DFT results

| crystal | symmetry | system | functional | result |
|---|---|---|---|---|
| Co<sub>7</sub>Nb<sub>6</sub> mu phase | - | at 10 GPa | DFT-PBEsol | atomic volume 12.7 Å^3/atom |
| Cd2HgZnS4 | Pm | +3% biaxial strain in the (001) plane, other dimensions held | HSE06@PBE | calculated lowest direct bandgap 1.539 eV |